First-principles data

Within harmonic transition-state theory on RPBE//rev-vdW-DF2, the bond-breaking step HCOOH* → COOH* + hydrogen adatom on molybdenum (321) with a preadsorbed C6H6 density of 1.2 nm⁻² (in-plane cell area 1.67 nm²) (remark: any barrier to entering the layer is left out) is found to have a log10 of the probability of reaction per impinging gas molecule at 300 °C, provided the layer does not block it of 0.0.

Within r2SCAN+rVV10, a short-circuited metal-ferroelectric-metal capacitor with (001)-oriented Pca21 Hf0.5Zr0.5O2 and RuAl(110) electrodes (8 cation planes thick, ordered alloy, CsCl-type RuAl strained to fit the film, abrupt single-domain model, polarization counted from cubic fluorite, with 1 O removed for each outermost cation at its top interface, polarized toward the top interface, planes counted from the interface that the polarization points away from) (remark: not checked against measurements) is found to have an avg. cation Bader charge, cation plane no. 1 of 2.47 e, an avg. cation Bader charge, cation plane no. 2 of 2.67 e, an avg. cation Bader charge, cation plane no. 3 of 2.67 e, an avg. cation Bader charge, cation plane no. 4 of 2.67 e, an avg. cation Bader charge, cation plane no. 5 of 2.67 e and an avg. cation Bader charge, cation plane no. 6 of 2.67 e.

Within harmonic transition-state theory on optB88-vdW//rev-vdW-DF2, the reaction Ti(N(CH3)2)4* + H* → Ti(N(CH3)2)3* + HN(CH3)2* on Si/Ti-terminated Ti5Si3(0001) (remark: the same calculation in rev-vdW-DF2 missed its lab check on barriers; the program warned about an electronic state; an H atom lies under the surface at this top, so a lower path may exist; a much lower path may exist; only an estimate, as no saddle converged) is found to have a log10 of the forward rate constant in s⁻¹ at 200 °C, per site at unit coverages of -6.6, a log10 of the forward rate constant in s⁻¹ at 300 °C, per site at unit coverages of -3.0, a log10 of the forward rate constant in s⁻¹ at 400 °C, per site at unit coverages of -0.5 and a log10 k_b (s⁻¹ per site, unit coverages) at 300 °C of 1.2.

Within ωB97X-D3(BJ), the gas-phase protolysis MoO2(acac)2 + N2H4 → MoO2(NH2NH)(acac) + Hacac (Hacac: acetylacetone (enol), acac: acetylacetonate) is found to have a Mo-N bond length in the first product (bond formed by the reaction) of 2.00 Å, a MBO(Mo–N) for the new bond in the first product of 1.31, a Hirshfeld stockholder charge on the first product's molybdenum atom of 0.89 e, a length of the newly formed H–O bond in the second product of 1.01 Å and a Mayer bond index for the H-O bond formed in the second product of 0.86.